- zinc monosulfide (space group I4/m): DFT-PBEsol lowest optical phonon at the zone centre (negative if imaginary) 56.55 cm⁻¹, mean electronic relative permittivity 5.171, long-wavelength refractive index (mean over directions) 2.274, birefringence (extraordinary less ordinary index) 0.038; vs lab value: ZnS (cubic): refractive index 2.368 (wavelength not clearly stated); ZnS (phase not stated): electronic permittivity 5.2 (optical dielectric constant); ZnS (wurtzite, P63mc): size of the birefringence 0.02
- CrFeB2 (space group Amm2): DFT-PBEsol net magnetic moment 0.5 μB/atom